Relaxed structures from a DFT study of Mo(CH2CHCH2)Cp(CO)2 adsorbed on Mo(110) precovered with 9.1 NH per nm²

They can include metastable forms and reference structures, such as a clean host or a free molecule. Learned potentials proposed many of the starting structures, and made any amorphous part.

A slab (C10H26Mo101N16O2), relaxed in rev-vdW-DF2 with the first 50 atoms held:
155
Lattice="13.6343 0 0 -4.5448 12.8545 0 0 0 25" pbc="T T F"
Mo 0 0 6
Mo 2.727 0 6
Mo 5.454 0 6
Mo 8.181 0 6
Mo 10.907 0 6
Mo -0.909 2.571 6
Mo 1.818 2.571 6
Mo 4.545 2.571 6
Mo 7.272 2.571 6
Mo 9.998 2.571 6
Mo -1.818 5.142 6
Mo 0.909 5.142 6
Mo 3.636 5.142 6
Mo 6.363 5.142 6
Mo 9.089 5.142 6
Mo -2.727 7.713 6
Mo 0 7.713 6
Mo 2.727 7.713 6
Mo 5.454 7.713 6
Mo 8.181 7.713 6
Mo -3.636 10.284 6
Mo -0.909 10.284 6
Mo 1.818 10.284 6
Mo 4.545 10.284 6
Mo 7.272 10.284 6
Mo 0.909 1.286 8.226
Mo 3.636 1.286 8.226
Mo 6.363 1.286 8.226
Mo 9.089 1.286 8.226
Mo 11.816 1.286 8.226
Mo 0 3.856 8.226
Mo 2.727 3.856 8.226
Mo 5.454 3.856 8.226
Mo 8.181 3.856 8.226
Mo 10.907 3.856 8.226
Mo -0.909 6.427 8.226
Mo 1.818 6.427 8.226
Mo 4.545 6.427 8.226
Mo 7.272 6.427 8.226
Mo 9.999 6.427 8.226
Mo -1.818 8.998 8.226
Mo 0.909 8.998 8.226
Mo 3.636 8.998 8.226
Mo 6.363 8.998 8.226
Mo 9.089 8.998 8.226
Mo -2.727 11.569 8.226
Mo 0 11.569 8.226
Mo 2.727 11.569 8.226
Mo 5.454 11.569 8.226
Mo 8.181 11.569 8.226
Mo 2.718 0.01 10.442
Mo 5.438 0.015 10.445
Mo 10.883 0.009 10.438
Mo 13.62 0.014 10.444
Mo 1.898 2.589 10.445
Mo 7.356 2.589 10.445
Mo 3.676 5.141 10.426
Mo -0.036 7.699 10.422
Mo 2.716 7.691 10.442
Mo 10.886 7.704 10.442
Mo 1.72 10.268 10.411
Mo 4.465 10.254 10.442
Mo 9.903 10.266 10.441
Mo 8.169 0.015 10.457
Mo -0.834 2.586 10.46
Mo 4.63 2.605 10.463
Mo 10.071 2.58 10.475
Mo -1.806 5.151 10.479
Mo 0.927 5.163 10.463
Mo 6.393 5.167 10.479
Mo 9.109 5.152 10.467
Mo 5.46 7.689 10.451
Mo 8.16 7.704 10.508
Mo -1.002 10.261 10.451
Mo 7.197 10.266 10.45
Mo 1.872 6.441 12.591
Mo 10.054 6.444 12.596
Mo 2.259 11.496 12.643
Mo 5.025 11.535 12.649
Mo 7.75 11.578 12.649
Mo 4.009 1.313 12.668
Mo 6.755 1.273 12.68
Mo 1.304 1.355 12.679
Mo 12.138 1.357 12.688
Mo 0.084 3.833 12.7
Mo 5.605 3.808 12.674
Mo 10.974 3.898 12.691
Mo 4.568 6.423 12.725
Mo 0.8 8.982 12.742
Mo -1.942 9.057 12.701
Mo 3.536 9.058 12.659
Mo -0.44 11.54 12.665
Mo -3.172 11.569 12.669
Mo 9.437 1.306 12.772
Mo 8.266 3.847 12.768
Mo 2.82 3.888 12.77
Mo 7.332 6.39 12.775
Mo -0.888 6.468 12.826
Mo 6.255 8.991 12.77
Mo 8.969 9.011 12.917
N 2.69 0.02 13.729
N 13.602 0.049 13.725
N 3.585 12.734 13.694
N 0.883 12.823 13.718
N 6.341 12.831 13.724
N 4.18 2.929 13.957
N 1.409 2.979 14.005
N 12.315 2.954 13.959
N 3.144 5.598 13.986
N 0.634 7.333 13.951
N 5.931 7.296 14.011
N -0.553 9.922 13.978
N 2.202 9.895 13.965
N 4.886 9.935 13.96
N -3.227 10.028 13.999
N 7.582 10.081 13.99
C 11.211 5.384 14.255
C 8.719 7.003 14.35
C 6.938 2.977 14.428
H 6.685 1.901 14.671
O -1.237 5.709 14.725
H 3.557 12.707 14.724
H 0.893 12.796 14.749
H 2.68 0.024 14.759
H 13.609 0.028 14.756
H 6.372 12.812 14.755
C 9.286 2.094 14.891
O 8.788 8.162 14.885
H 4.242 2.945 14.983
H 1.378 2.976 15.033
H 12.448 3.042 14.974
C 8.34 3.253 14.952
H 6.202 3.574 14.997
H 3.095 5.605 15.012
H 0.567 7.261 14.973
H 5.92 7.391 15.033
H -0.628 9.906 15.002
H 2.21 9.908 14.991
H -3.243 9.986 15.025
H 4.789 9.966 14.982
H 7.53 10.052 15.016
Mo 9.394 5.266 15.107
H 10.295 2.388 15.215
H 8.955 1.254 15.547
H 8.155 3.626 15.975
H 10.989 7.412 16.465
C 10.394 6.572 16.816
H 11.886 4.905 16.871
C 10.862 5.238 17.011
H 8.35 7.45 17.014
C 8.999 6.585 17.088
C 9.764 4.439 17.4
C 8.604 5.272 17.442
H 9.795 3.368 17.589
H 7.595 4.961 17.705

A slab (C10H26Mo101N16O2), relaxed in rev-vdW-DF2 with the first 50 atoms held:
155
Lattice="13.6343 0 0 -4.5448 12.8545 0 0 0 25" pbc="T T F"
Mo 0 0 6
Mo 2.727 0 6
Mo 5.454 0 6
Mo 8.181 0 6
Mo 10.907 0 6
Mo -0.909 2.571 6
Mo 1.818 2.571 6
Mo 4.545 2.571 6
Mo 7.272 2.571 6
Mo 9.998 2.571 6
Mo -1.818 5.142 6
Mo 0.909 5.142 6
Mo 3.636 5.142 6
Mo 6.363 5.142 6
Mo 9.089 5.142 6
Mo -2.727 7.713 6
Mo 0 7.713 6
Mo 2.727 7.713 6
Mo 5.454 7.713 6
Mo 8.181 7.713 6
Mo -3.636 10.284 6
Mo -0.909 10.284 6
Mo 1.818 10.284 6
Mo 4.545 10.284 6
Mo 7.272 10.284 6
Mo 0.909 1.286 8.226
Mo 3.636 1.286 8.226
Mo 6.363 1.286 8.226
Mo 9.089 1.286 8.226
Mo 11.816 1.286 8.226
Mo 0 3.856 8.226
Mo 2.727 3.856 8.226
Mo 5.454 3.856 8.226
Mo 8.181 3.856 8.226
Mo 10.907 3.856 8.226
Mo -0.909 6.427 8.226
Mo 1.818 6.427 8.226
Mo 4.545 6.427 8.226
Mo 7.272 6.427 8.226
Mo 9.999 6.427 8.226
Mo -1.818 8.998 8.226
Mo 0.909 8.998 8.226
Mo 3.636 8.998 8.226
Mo 6.363 8.998 8.226
Mo 9.089 8.998 8.226
Mo -2.727 11.569 8.226
Mo 0 11.569 8.226
Mo 2.727 11.569 8.226
Mo 5.454 11.569 8.226
Mo 8.181 11.569 8.226
Mo 2.715 0.028 10.447
Mo 10.88 0 10.436
Mo 13.624 0.018 10.433
Mo 7.35 2.59 10.448
Mo 3.67 5.151 10.426
Mo -0.026 7.698 10.43
Mo 10.884 7.717 10.431
Mo -1.005 10.275 10.449
Mo 1.722 10.266 10.418
Mo 4.456 10.256 10.439
Mo 7.189 10.252 10.449
Mo 9.9 10.271 10.438
Mo 5.433 0.024 10.451
Mo 8.158 0.006 10.457
Mo -0.835 2.585 10.46
Mo 1.884 2.617 10.473
Mo 4.632 2.617 10.468
Mo 10.063 2.561 10.453
Mo -1.803 5.143 10.461
Mo 9.125 5.143 10.455
Mo 0.907 5.154 10.454
Mo 6.418 5.154 10.463
Mo 2.708 7.686 10.467
Mo 5.444 7.683 10.491
Mo 8.164 7.698 10.514
Mo 10.949 3.84 12.627
Mo 10.121 6.45 12.604
Mo 2.247 11.51 12.648
Mo 7.74 11.562 12.642
Mo 4.001 1.336 12.68
Mo 6.737 1.288 12.688
Mo 12.138 1.331 12.665
Mo 1.273 1.366 12.685
Mo 2.769 3.874 12.717
Mo 5.545 3.87 12.695
Mo 4.678 6.442 12.706
Mo -0.869 6.524 12.729
Mo 1.935 6.465 12.663
Mo 0.753 9.035 12.732
Mo 3.495 9.027 12.741
Mo -1.957 9.088 12.71
Mo 5.005 11.507 12.655
Mo -3.182 11.585 12.667
Mo -0.459 11.573 12.667
Mo 9.411 1.29 12.757
Mo 8.267 3.837 12.764
Mo 0.048 3.926 12.819
Mo 7.416 6.373 12.766
Mo 6.262 9.007 12.774
Mo 8.976 9.022 12.927
N 2.671 0.042 13.736
N 5.406 -0.001 13.732
N 13.587 0.037 13.72
N 3.57 12.735 13.698
N 6.325 12.827 13.706
N 12.256 2.857 13.941
N 3.32 7.296 13.95
N 0.588 7.379 13.923
N 1.397 2.972 14.023
N 4.126 2.986 13.963
N 6.066 7.291 13.987
N 2.153 9.942 13.985
N 4.889 9.926 13.993
N -0.58 9.963 13.983
N -3.239 10.056 14.01
N 7.585 10.08 14.004
C 11.326 5.288 14.137
C 6.933 3.036 14.435
C 8.824 6.987 14.37
O -1.004 5.376 14.486
H 6.667 1.964 14.683
H 3.543 12.707 14.728
H 6.365 12.82 14.737
H 2.661 0.029 14.766
H 13.591 0.021 14.752
H 0.866 12.825 14.763
C 9.254 2.109 14.881
H 0.497 7.314 14.943
O 8.811 8.151 14.895
H 1.487 2.945 15.046
H 4.155 2.98 14.991
H 12.343 2.966 14.958
C 8.341 3.296 14.963
H 6.195 3.65 14.986
H 3.257 7.372 14.971
H 6.01 7.375 15.009
H 2.111 9.938 15.011
H -3.244 10.024 15.038
H -0.636 9.954 15.009
H 4.848 9.966 15.019
H 7.539 10.056 15.03
Mo 9.543 5.259 15.088
H 10.275 2.366 15.195
H 8.9 1.276 15.533
H 8.177 3.679 15.986
H -2.501 7.45 16.369
H -1.497 4.97 16.695
C 10.589 6.584 16.741
C 11.111 5.265 16.893
C 9.213 6.549 17.096
H 8.532 7.394 17.065
C 10.062 4.423 17.33
H 10.135 3.352 17.508
C 8.884 5.221 17.456
H 7.903 4.877 17.777

A slab (C10H26Mo101N16O2), relaxed in rev-vdW-DF2 with the first 50 atoms held:
155
Lattice="13.6343 0 0 -4.5448 12.8545 0 0 0 25" pbc="T T F"
Mo 0 0 6
Mo 2.727 0 6
Mo 5.454 0 6
Mo 8.181 0 6
Mo 10.907 0 6
Mo -0.909 2.571 6
Mo 1.818 2.571 6
Mo 4.545 2.571 6
Mo 7.272 2.571 6
Mo 9.998 2.571 6
Mo -1.818 5.142 6
Mo 0.909 5.142 6
Mo 3.636 5.142 6
Mo 6.363 5.142 6
Mo 9.089 5.142 6
Mo -2.727 7.713 6
Mo 0 7.713 6
Mo 2.727 7.713 6
Mo 5.454 7.713 6
Mo 8.181 7.713 6
Mo -3.636 10.284 6
Mo -0.909 10.284 6
Mo 1.818 10.284 6
Mo 4.545 10.284 6
Mo 7.272 10.284 6
Mo 0.909 1.286 8.226
Mo 3.636 1.286 8.226
Mo 6.363 1.286 8.226
Mo 9.089 1.286 8.226
Mo 11.816 1.286 8.226
Mo 0 3.856 8.226
Mo 2.727 3.856 8.226
Mo 5.454 3.856 8.226
Mo 8.181 3.856 8.226
Mo 10.907 3.856 8.226
Mo -0.909 6.427 8.226
Mo 1.818 6.427 8.226
Mo 4.545 6.427 8.226
Mo 7.272 6.427 8.226
Mo 9.999 6.427 8.226
Mo -1.818 8.998 8.226
Mo 0.909 8.998 8.226
Mo 3.636 8.998 8.226
Mo 6.363 8.998 8.226
Mo 9.089 8.998 8.226
Mo -2.727 11.569 8.226
Mo 0 11.569 8.226
Mo 2.727 11.569 8.226
Mo 5.454 11.569 8.226
Mo 8.181 11.569 8.226
Mo 0.025 0.006 10.448
Mo 10.944 0.007 10.434
Mo 4.523 2.547 10.441
Mo 1.801 2.551 10.437
Mo 7.256 2.589 10.443
Mo 6.316 5.145 10.437
Mo 11.753 5.12 10.439
Mo -2.691 7.696 10.433
Mo 0.023 7.681 10.423
Mo 1.911 10.288 10.434
Mo 4.64 10.282 10.418
Mo -1.791 12.833 10.442
Mo 5.49 0 10.457
Mo 8.226 0.014 10.451
Mo 9.97 2.566 10.474
Mo 12.708 2.563 10.463
Mo 0.87 5.123 10.45
Mo 3.601 5.128 10.473
Mo 8.995 5.15 10.461
Mo 2.781 7.664 10.487
Mo 5.518 7.709 10.453
Mo 8.2 7.731 10.499
Mo -3.572 10.281 10.461
Mo -0.834 10.252 10.462
Mo 7.35 10.298 10.474
Mo 9.022 1.311 12.623
Mo 5.33 3.733 12.626
Mo -0.153 3.764 12.648
Mo 9.907 6.479 12.56
Mo 1.321 8.983 12.627
Mo 6.43 1.146 12.688
Mo 0.941 1.227 12.737
Mo 3.689 1.169 12.729
Mo 11.761 1.285 12.745
Mo 2.595 3.769 12.744
Mo 10.732 3.912 12.719
Mo 6.935 6.269 12.73
Mo 1.54 6.362 12.721
Mo -1.483 8.924 12.662
Mo 4.157 9.026 12.67
Mo 9.491 9.076 12.741
Mo 2.865 11.447 12.672
Mo 0.171 11.473 12.744
Mo 5.576 11.616 12.745
Mo 8.35 11.606 12.741
Mo 8.036 3.797 12.752
Mo -1.061 6.271 12.751
Mo 4.163 6.327 12.775
Mo 6.794 9.081 12.77
Mo -2.53 11.532 12.751
N 2.761 7.867 13.674
N 5.534 7.65 13.763
N -0.006 7.778 13.759
N 3.956 2.829 13.927
N 12.04 2.962 13.928
N 2.263 0.328 13.99
N 5.053 0.271 13.977
N 10.295 0.429 13.96
N 13.115 0.4 13.98
N 1.147 2.914 13.955
C 8.449 7.193 13.988
N -1.234 10.507 13.961
N 1.512 10.546 13.966
N 4.2 10.654 13.981
N 6.922 10.733 13.986
N 9.704 10.697 13.988
N 2.781 5.326 14.053
C 10.992 5.416 14.267
O 8.186 8.479 14.33
C 7.902 2.268 14.49
C 6.605 4.454 14.486
H 6.93 1.757 14.749
H 5.64 3.906 14.682
O -1.462 5.731 14.739
H 2.757 7.795 14.702
H 5.524 7.702 14.795
H -0.029 7.753 14.789
H 12.194 2.995 14.943
H 5.087 0.221 15.002
H 2.287 0.304 15.017
H 10.332 0.401 14.987
H 13.176 0.375 15.005
H 3.993 2.774 14.953
H 1.138 2.889 14.983
H 6.456 5.443 14.967
Mo 9.134 5.54 15.041
H -1.167 10.471 14.984
H 1.606 10.52 14.987
H 4.192 10.64 15.008
H 9.713 10.63 15.011
H 6.992 10.69 15.009
H 8.675 1.738 15.064
C 7.769 3.707 15.083
H 2.772 5.245 15.078
H 7.672 3.569 16.169
H 10.783 7.717 16.208
C 10.119 6.952 16.606
H 8.116 7.952 16.568
C 8.707 7.066 16.776
H 11.508 5.231 16.936
C 10.499 5.629 16.98
C 8.22 5.814 17.237
C 9.333 4.928 17.361
H 7.179 5.57 17.438
H 9.294 3.887 17.673

A slab (C10H26Mo101N16O2), relaxed in rev-vdW-DF2 with the first 50 atoms held:
155
Lattice="13.6343 0 0 -4.5448 12.8545 0 0 0 25" pbc="T T F"
Mo 0 0 6
Mo 2.727 0 6
Mo 5.454 0 6
Mo 8.181 0 6
Mo 10.907 0 6
Mo -0.909 2.571 6
Mo 1.818 2.571 6
Mo 4.545 2.571 6
Mo 7.272 2.571 6
Mo 9.998 2.571 6
Mo -1.818 5.142 6
Mo 0.909 5.142 6
Mo 3.636 5.142 6
Mo 6.363 5.142 6
Mo 9.089 5.142 6
Mo -2.727 7.713 6
Mo 0 7.713 6
Mo 2.727 7.713 6
Mo 5.454 7.713 6
Mo 8.181 7.713 6
Mo -3.636 10.284 6
Mo -0.909 10.284 6
Mo 1.818 10.284 6
Mo 4.545 10.284 6
Mo 7.272 10.284 6
Mo 0.909 1.286 8.226
Mo 3.636 1.286 8.226
Mo 6.363 1.286 8.226
Mo 9.089 1.286 8.226
Mo 11.816 1.286 8.226
Mo 0 3.856 8.226
Mo 2.727 3.856 8.226
Mo 5.454 3.856 8.226
Mo 8.181 3.856 8.226
Mo 10.907 3.856 8.226
Mo -0.909 6.427 8.226
Mo 1.818 6.427 8.226
Mo 4.545 6.427 8.226
Mo 7.272 6.427 8.226
Mo 9.999 6.427 8.226
Mo -1.818 8.998 8.226
Mo 0.909 8.998 8.226
Mo 3.636 8.998 8.226
Mo 6.363 8.998 8.226
Mo 9.089 8.998 8.226
Mo -2.727 11.569 8.226
Mo 0 11.569 8.226
Mo 2.727 11.569 8.226
Mo 5.454 11.569 8.226
Mo 8.181 11.569 8.226
Mo 2.718 0.01 10.442
Mo 5.438 0.014 10.445
Mo 10.883 0.009 10.438
Mo 13.62 0.014 10.444
Mo 1.898 2.589 10.445
Mo 7.357 2.589 10.445
Mo 3.676 5.141 10.426
Mo -0.035 7.699 10.422
Mo 2.716 7.691 10.442
Mo 10.887 7.704 10.442
Mo 1.72 10.268 10.411
Mo 4.465 10.254 10.442
Mo 7.197 10.266 10.45
Mo 9.903 10.266 10.441
Mo 8.169 0.015 10.457
Mo -0.834 2.586 10.46
Mo 4.631 2.605 10.463
Mo 10.071 2.58 10.474
Mo -1.806 5.151 10.479
Mo 0.927 5.163 10.463
Mo 6.394 5.167 10.48
Mo 9.109 5.152 10.468
Mo 5.46 7.689 10.451
Mo 8.16 7.704 10.508
Mo -1.002 10.261 10.451
Mo 1.872 6.44 12.591
Mo 10.053 6.444 12.596
Mo 2.26 11.496 12.643
Mo 5.025 11.535 12.649
Mo 7.75 11.578 12.649
Mo 4.01 1.313 12.668
Mo 6.755 1.273 12.68
Mo 1.304 1.355 12.679
Mo 12.138 1.357 12.688
Mo 0.084 3.833 12.7
Mo 5.606 3.808 12.674
Mo 10.975 3.898 12.691
Mo 4.568 6.423 12.724
Mo 0.801 8.982 12.742
Mo -1.941 9.057 12.701
Mo 3.536 9.058 12.659
Mo -0.44 11.54 12.665
Mo -3.172 11.569 12.669
Mo 9.437 1.306 12.771
Mo 8.267 3.846 12.768
Mo 2.82 3.887 12.77
Mo 7.332 6.39 12.775
Mo -0.888 6.468 12.826
Mo 6.255 8.991 12.771
Mo 8.969 9.012 12.916
N 2.69 0.02 13.729
N 13.602 0.049 13.725
N 3.585 12.734 13.694
N 0.884 12.823 13.718
N 6.341 12.832 13.724
N 4.18 2.929 13.957
N 1.409 2.98 14.005
N 12.316 2.954 13.959
N 3.145 5.597 13.986
N 0.635 7.333 13.951
N 5.931 7.296 14.01
N -0.553 9.922 13.978
N 2.203 9.895 13.964
N 4.887 9.935 13.96
N -3.227 10.028 13.999
N 7.582 10.082 13.99
C 11.211 5.385 14.254
C 6.937 2.978 14.427
C 8.72 7.002 14.352
H 6.686 1.901 14.67
O -1.237 5.711 14.726
H 3.557 12.707 14.724
H 0.893 12.796 14.749
H 2.68 0.024 14.759
H 13.609 0.028 14.756
H 6.371 12.812 14.755
C 9.286 2.095 14.89
O 8.787 8.162 14.886
H 4.242 2.945 14.983
H 1.378 2.976 15.033
H 12.449 3.042 14.974
C 8.339 3.254 14.953
H 6.202 3.575 14.997
H 3.096 5.605 15.012
H 0.568 7.261 14.973
H 5.92 7.391 15.033
H -0.628 9.906 15.002
H 2.21 9.908 14.991
H -3.243 9.986 15.025
H 4.789 9.966 14.982
H 7.53 10.053 15.016
Mo 9.395 5.267 15.108
H 10.295 2.39 15.214
H 8.955 1.255 15.546
H 8.152 3.624 15.976
H 10.994 7.409 16.466
C 10.398 6.57 16.817
H 11.889 4.902 16.87
C 10.865 5.236 17.011
H 8.356 7.451 17.017
C 9.005 6.585 17.091
C 9.767 4.438 17.402
C 8.608 5.271 17.444
H 9.797 3.367 17.591
H 7.599 4.962 17.709

A slab (C10H26Mo101N16O2), relaxed in rev-vdW-DF2 with the first 50 atoms held:
155
Lattice="13.6343 0 0 -4.5448 12.8545 0 0 0 25" pbc="T T F"
Mo 0 0 6
Mo 2.727 0 6
Mo 5.454 0 6
Mo 8.181 0 6
Mo 10.907 0 6
Mo -0.909 2.571 6
Mo 1.818 2.571 6
Mo 4.545 2.571 6
Mo 7.272 2.571 6
Mo 9.998 2.571 6
Mo -1.818 5.142 6
Mo 0.909 5.142 6
Mo 3.636 5.142 6
Mo 6.363 5.142 6
Mo 9.089 5.142 6
Mo -2.727 7.713 6
Mo 0 7.713 6
Mo 2.727 7.713 6
Mo 5.454 7.713 6
Mo 8.181 7.713 6
Mo -3.636 10.284 6
Mo -0.909 10.284 6
Mo 1.818 10.284 6
Mo 4.545 10.284 6
Mo 7.272 10.284 6
Mo 0.909 1.286 8.226
Mo 3.636 1.286 8.226
Mo 6.363 1.286 8.226
Mo 9.089 1.286 8.226
Mo 11.816 1.286 8.226
Mo 0 3.856 8.226
Mo 2.727 3.856 8.226
Mo 5.454 3.856 8.226
Mo 8.181 3.856 8.226
Mo 10.907 3.856 8.226
Mo -0.909 6.427 8.226
Mo 1.818 6.427 8.226
Mo 4.545 6.427 8.226
Mo 7.272 6.427 8.226
Mo 9.999 6.427 8.226
Mo -1.818 8.998 8.226
Mo 0.909 8.998 8.226
Mo 3.636 8.998 8.226
Mo 6.363 8.998 8.226
Mo 9.089 8.998 8.226
Mo -2.727 11.569 8.226
Mo 0 11.569 8.226
Mo 2.727 11.569 8.226
Mo 5.454 11.569 8.226
Mo 8.181 11.569 8.226
Mo 13.598 0.001 10.422
Mo 1.733 2.576 10.418
Mo 9.923 2.563 10.447
Mo 12.651 2.551 10.446
Mo 9.114 5.147 10.447
Mo 3.631 5.158 10.443
Mo -2.642 7.725 10.442
Mo 8.266 7.737 10.441
Mo -3.62 10.308 10.441
Mo -0.862 10.268 10.437
Mo 1.818 10.251 10.439
Mo 3.596 12.846 10.421
Mo 6.346 12.844 10.429
Mo 4.496 2.548 10.465
Mo 7.215 2.548 10.494
Mo -1.818 5.138 10.459
Mo 0.91 5.147 10.461
Mo 6.376 5.116 10.486
Mo 0.069 7.711 10.465
Mo 2.805 7.716 10.46
Mo 5.547 7.722 10.461
Mo 4.545 10.275 10.481
Mo 7.273 10.31 10.483
Mo -1.83 12.85 10.456
Mo 0.922 12.824 10.452
Mo 3.573 1.28 12.598
Mo 2.738 11.37 12.646
Mo -2.748 11.544 12.576
Mo 5.428 11.652 12.601
Mo 9.018 1.226 12.702
Mo 0.832 1.276 12.749
Mo 11.71 1.34 12.693
Mo 2.373 3.744 12.677
Mo -0.422 3.821 12.673
Mo 5.123 3.829 12.698
Mo 10.429 3.834 12.712
Mo -0.506 6.45 12.696
Mo 2.213 6.395 12.7
Mo 4.889 6.479 12.682
Mo 7.665 6.542 12.666
Mo 10.413 6.479 12.681
Mo 9.187 8.988 12.673
Mo 6.444 9.105 12.709
Mo 6.313 1.179 12.834
Mo 7.719 3.831 12.767
Mo 1.098 8.921 12.775
Mo 3.819 8.863 12.824
Mo -1.705 9.014 12.76
Mo -0.02 11.548 12.753
Mo 8.184 11.64 12.862
N 0.923 5.054 13.736
N 3.647 5.056 13.712
N 11.792 5.131 13.745
N 6.343 5.322 13.674
N 9.053 5.204 13.752
N 7.789 8.149 13.949
N 4.767 0.376 13.986
N 2.293 2.133 13.972
N -0.538 2.202 13.982
N 10.343 2.179 13.991
N 6.354 2.799 14.042
N -0.378 8.062 14.001
N 10.503 8.121 13.982
N 1.309 10.631 13.961
N -1.507 10.708 13.96
N -3.918 12.487 13.963
C 3.816 12.336 14.131
C 6.568 10.665 14.273
O 7.875 0.711 14.458
C 2.363 8.106 14.532
H 3.624 5.056 14.745
H 6.354 5.251 14.703
H 0.92 5.036 14.767
H 11.787 5.143 14.775
H 9.069 5.241 14.784
H 2.304 7.004 14.767
C 4.776 7.579 14.753
O 7.74 10.991 14.779
H 4.719 0.382 15.013
H 2.301 2.084 14.998
H 10.263 2.111 15.013
H -0.612 2.177 15.006
H -0.388 8.091 15.029
H 10.482 8.138 15.01
H 7.941 8.203 14.964
C 3.721 8.61 15.042
H -1.536 10.744 14.986
H 1.401 10.67 14.983
H -3.962 12.414 14.986
H 6.399 2.729 15.068
H 5.768 7.87 15.116
H 1.566 8.547 15.145
Mo 4.696 10.737 15.065
H 4.489 6.622 15.233
H 3.589 8.804 16.111
H 10.948 0.026 16.255
H 8.281 0.316 16.612
C 5.719 12.133 16.65
C 4.315 12.276 16.823
H 7.074 10.384 16.989
C 6.073 10.803 17.03
C 3.796 11.036 17.286
C 4.897 10.135 17.43
H 2.754 10.826 17.517
H 4.846 9.101 17.762
